Simulation summary

Calculations on the exchange of a host Zr atom with a neighboring Zr vacancy in ZrAl [No. 63] (3.36 Å hop along (0.5, -0.18, 0.5) in fractional coordinates) with r²SCAN (remark: not checked against measurements) yield a migration energy E_m of 1.59 eV.

Calculations on a 3-atom W cluster on TiN(111), with a full layer of O in the places of the next N, and H on one O in three (prior to any reaction with the substrate) with GGA-PBEsol (remark: the same calculation in r2SCAN+rVV10 missed its lab check; rests on an intact structure that is metastable against reacting with the surface; the program warned about an electronic state; an idealized termination; the flat form isn't level) yield an energy of the heaped or upright form less the flat-lying form of 0.01 eV.

With PBE0-D3(BJ)/SMD//B3LYP-D4, we obtain for the aqueous cleavage of the Si-O bond of SiF3-OGe(OH)3 (a cluster model of SiGe's oxide) by water (helped by H3PO4) (3 additional explicit H₂O, etchant at 1 mol L⁻¹, associative reaction path) (remark: this method missed its lab check; the change with temperature is unreliable) a lg(k/s⁻¹) per bond from Eyring theory at 80 °C and c(etchant) = 1 mol/L of 4.7 and a lg(k/s⁻¹) per bond from Eyring theory at 160 °C and c(etchant) = 1 mol/L of 3.9.

Calculations on polar orthorhombic (Pca21) Hf0.5Zr0.5O2 with Ge on 6.25% of the cation sites (ε = -1% (biaxial), (001) film, Hf15Zr15Ge2O64 SQS supercell, uniform P reversal, oxygen moving across the cation planes via a Pbcm structure) with r2SCAN+rVV10 yield an average displacement of the anions with respect to the cations of 0.768 Å and an average effective charge carried by an anion during switching of -2.02 e.

With r2SCAN on HSE06 geometries, we obtain for B on C's site next to interstitial O in 4H-SiC [P63mc] (4H polytype, charge +2, spin 1/2, on the quasi-cubic site of C, about Cs symmetry) an integrated spin density summed over all B sites of 0.25 electrons, an integrated spin density summed over all C sites of 0.40 electrons, an integrated spin density summed over all O sites of 0.11 electrons and an integrated spin density summed over all Si sites of 0.23 electrons.

Calculations on dissociation of adsorbed CH2NH2 into adsorbed CH2NH and an adsorbed H atom on Al-terminated γ-TiAl(110) with rev-vdW-DF2 (remark: not checked against measurements) yield a reaction energy at infinite separation of the adsorbed species of -0.41 eV.

Calculations on the point defect H_i in cubic indium arsenide [No. 216] (defects of charge +1 at 1×10²⁰ cm⁻³, 300 K, single-mode relaxation time approximation, no scattering by free electrons or holes) with r2SCAN + T-matrix and Boltzmann transport (remark: this method missed its lab check on dopants that give free carriers; the defect's scattering is probably a little low; the host's gap nearly or wholly closes in this functional; rough, as an atom is too loosely held to be harmonic) yield a phonon frequency f_50 at 50% of the accumulated κ_ph of 0.94 THz and a phonon mean free path (MFP) at which cumulative κ reaches 50% of the total of 160 nm.

With scalar-relativistic r2SCAN, we obtain for an isolated C⁰–Br⁰ atom pair (lowest state found, head-on (180° c.m. scattering), c.m. energies) (remark: not checked against measurements) a classical turning point at 1 eV of 1.375 Å, a classical turning point at 3 eV of 1.321 Å, a classical turning point at 10 eV of 1.202 Å, a classical turning point at 30 eV of 1.037 Å, a classical turning point at 100 eV of 0.808 Å and a classical turning point at 300 eV of 0.578 Å.

Calculations on thermal ALD of RuAl on Al-terminated RuAl(100) from Ru(acac)2(CO)2, then Al(CH3)3, then H2 (doses: 10 Pa for 2 s then 100 Pa for 10 s then 100 Pa for 10 s, with 5 s purges, acac: acetylacetonate) with a mean-field microkinetic model on r2SCAN+rVV10//rev-vdW-DF2 (worse than guessing on published processes) (remark: this model missed its lab check; the model has no sink for the precursor's carbon, so any that stays limits growth; saturation is unsure, as dense layers rebuild the surface; no growth of RuAl, with solid Al2O3 favoured; that may be false, as this functional puts deposition too far uphill; the co-reactant alone keeps depositing its own metal; not yet steady) yield a net Al gain per ALD cycle at a substrate temperature of 300 °C of 0.016 atoms/nm² and a net Ru gain per ALD cycle at a substrate temperature of 300 °C of 0.00 atoms/nm².

With optB88-vdW//rev-vdW-DF2, we obtain for the surface reaction CH3N(CH)NH2_ads → CH3NCH_ads + NH2_ads over Co(0001) (remark: the same calculation in rev-vdW-DF2 missed its lab check) an activation barrier relative to the adsorbed reactant of 0.34 eV.

Calculations on the intermediate in the aqueous cleavage of the Ga-O bond of Ga(OH)2(H2O)-OIn(OH)2(H2O) (a cluster model of an oxide of In, Ga, Zn or Sn, such as IGZO or ITO) by HCl (3 further explicit waters, etchant at 1 mol/L, its parts already together, a path on which the metal first binds the new group; at this point: with the bond whole and a new group other than water on the metal) with ωB97M-V/SMD//B3LYP-D4 yield a Ga-O Wiberg bond order (bond to the leaving group) of 0.54, a q_IAO(central Ga) of 1.23 e, an intrinsic atomic orbital (IAO) charge of the departing oxygen of -0.87 e and a WBI of the newly formed Ga–Cl bond of 0.81.

Calculations on gaseous ReO3(OMe) with PBE0-D3(BJ) yield a shortest Re-O bond length (center to ligand) of 1.692 Å, a longest Re-O bond length, centre to ligand of 1.838 Å, a partial charge on the central Re from IAO population analysis of 2.10 e and a q(Re) of the central atom from Bader analysis of 2.94 e.

With r2SCAN+rVV10, we obtain for the reaction Si-N + HF → Si-F + H-N of one molecule with one Si-N bond in hydrogenated amorphous SiCN with 21 atomic percent hydrogen (simulated as Si46N32C26H28) (attack on Si bonded to 2 N and 2 C, at one 1.81 Å bond chosen for a low-energy TS, the leaving N linking 3 Si with angles of 95° and 130° to that bond) (remark: this method missed its lab check on reaction energies; the glass is a bond-switching model; this glass's gap and easiest reactions may be those of defects) a ΔG_r (T = 25 °C, p_i = 1 bar for every gas) of -0.69 eV, a ΔG_r (T = 400 °C, p_i = 1 bar for every gas) of -0.11 eV and a ΔG_r (T = 900 °C, p_i = 1 bar for every gas) of 0.65 eV.

With RPBE-D3//r2SCAN+rVV10, we obtain for EtSH adsorbed on AlN(0001), with NH2 on three in four of the top Al atoms and NH3 on the rest (coverage 1.00 per nm², intact) (remark: not checked against measurements; the slab has an unscreened polarization field) an adsorption energy, defined as E(adsorbate/surface) − E(surface) − E(free adsorbate) of -0.41 eV.

Calculations on gaseous POF2 (name: difluorooxophosphorus) with ωB97M-V//ωB97X-D3(BJ) yield a cation relaxation energy (E_relaxed − E_neutral geometry) of -1.40 eV and a negative-ion energy change on relaxing from the neutral's geometry of -0.83 eV.

Calculations on bis(diethylamino)silane adsorbed on a full inhibitor layer of (dimethylamino)trimethylsilane (bound by SiMe3(NMe2) + H* → SiC3H9* + C2H7N; 0.7 per nm²) on methylated amorphous SiO2 as a model for SiOCH, with 2.8 Si–CH3 nm⁻² and 1.4 OH nm⁻² (1.45 nm² of surface per supercell) with transition-state theory on optB88-vdW//r2SCAN+rVV10 (remark: not checked against measurements; one patch of a glass that a learned potential made; the slab may have a lower form; with estimated vibrations) yield an Arrhenius E_a for molecular desorption at 250 °C of 0.96 eV, a log10 of the rate coefficient for molecular desorption in s⁻¹ at 150 °C of 7.4, a log10 of the rate coefficient for molecular desorption in s⁻¹ at 250 °C of 9.6 and a log10 of the rate coefficient for molecular desorption in s⁻¹ at 350 °C of 11.1.

Calculations on a free-standing 0.59 nm thick (001) film of NbAs [I41md] (4 atomic layers, unlike faces with the top one Nb-terminated, with 8.3 O atoms/nm² adsorbed in an ordered layer on the top face, 300 K, current along the more conductive in-plane <100> axis) with RPBE on rescaled r2SCAN geometries (remark: not checked against measurements) yield a ballistic-limit G/W of 3.78 G₀/nm, a ballistic Landauer conductance per cross-sectional area G/A of 0.494 ×10¹⁵ S/m², a ballistic conductance per unit area relative to bulk of 9.23, a relative conductivity σ/σ_bulk (constant-τ approximation, same τ for both) of 9.35 and a G_bal/G_bal,clean along the same crystal direction of 1.06.

Calculations on germanium [No. 227] ((111) biaxial tension, equal in-plane strains, zero out-of-plane normal stress) with r²SCAN yield an out-of-plane strain at 12% biaxial strain of -3.6 %, an out-of-plane strain at 14% biaxial strain of -4.3 %, an out-of-plane strain at 16% biaxial strain of -4.8 %, an out-of-plane strain at 18% biaxial strain of -5.4 %, an out-of-plane strain at 20% biaxial strain of -5.9 % and an out-of-plane strain at 22% biaxial strain of -6.7 %.

Calculations on the point defect H_N in GaAl7N8 [No. 8] (ordered alloy, 4b site with 3 Al and 1 Ga nearest neighbors at an average distance of 1.90 Å) with HSE (remark: the host's gap may be too narrow) yield an ε(2+/0) − E_v of 2.92 eV, an E_c − ε(2+/0) of 2.31 eV, an ε(0/1−) − E_v of 4.48 eV and an E_c − ε(0/1−) of 0.75 eV.

Calculations on a surface O atom (bonded to H, Ga and Zn, and to Mo of the adsorbate; 0.3 Å below the adsorbate-free surface's top heavy atom) beside intact adsorbed MoO2Cl2 on amorphous InGaZnO4 bearing 6.9 OH groups per square nanometer (surface coverage 0.86 nm⁻²) with HSE06 ΔSCF on r2SCAN+rVV10 geometries (remark: its lab check passed, but had no case like this; one small patch, and a learned potential made the glass; the surface is metastable, as it has a lower form; partly dissociated, with a bond stretched by over 18%; at best metastable, as a reacted form is lower; a bond of the surface opens) yield an O 1s BE (vs. E_vac of the adsorbate-free surface, one-point calibration to experiment) of 536.93 eV and a XPS chemical shift of O 1s from the substrate component of 2.39 eV.

Calculations on wurtzite Al0.83Sc0.17N with La on 4.17% of the cation sites (stress-free, one quasi-random Al38Sc8La2N48 cell, uniform polarization reversal through the layered hexagonal structure) with r²SCAN (remark: not checked against measurements) yield a switching barrier E_b of 216.5 meV per formula unit, a ΔE(reversed − initial), same dopant site occupancy of 0.5 meV per formula unit and a half of the polarisation reversal 2P_s along the c-axis of 121.1 μC cm⁻².

Calculations on the point defect Al_i in wurtzite indium nitride with r²SCAN yield a net atomic charge of Al from Bader analysis, defect charge state +3 of 2.39 e.

With HSE06-D3(BJ)//r2SCAN+rVV10, we obtain for the reaction Al* + 3 F* + 2 H(Me2amd)(g) → Al vacancy + AlF(Me2amd)2(g) + 2 HF(g) (Me2amd = N,N'-dimethylacetamidinate) at a top Al atom (originally bonded to 5 F) on (11-20) facet of α-AlF3 (periodic surface cell, 1.39 nm² in area) (remark: r2SCAN+rVV10 missed its lab check on which materials etch) an overall reaction energy, normalized per atom removed of 3.98 eV.

Calculations on the point defect Be_Al in magnesium aluminate spinel with DD-RSH-CAM (remark: a lower state may be missing; a further charge may be stable; this method missed its lab check) yield a most positive stable charge state of 1 e and a minimum stable charge q_min of -1 e.